First-principles data

* Cu2In [I4/mmm]: r²SCAN+SOC formation energy 0.03 eV per atom; vs measured: Cu2In (η, P63/mmc): formation enthalpy -24 kJ/mol, or -0.0829 eV/atom
* V4Pd [Fmmm]: HSE formation energy -0.14 eV per atom
* CuGeF6 [P-1]: SevenNet-0 (machine-learned potential) formation energy -2.03 eV per atom
* Pb2HfTiO6 [Imm2]: optB86b-vdW (remark: doubtful: it includes the strain energy of another functional's geometry) formation energy -2.59 eV per atom
* ScLu3B8 [P6/mmm]: HSE formation energy -0.76 eV per atom
* SnSi2Ge2 [Cm]: HSE formation energy 0.08 eV per atom
* RhLaCa2Sr [P4/mmm]: HSE formation energy -0.34 eV per atom
* ZnGeO3 [Amm2]: RPA@r²SCAN formation energy -1.77 eV per atom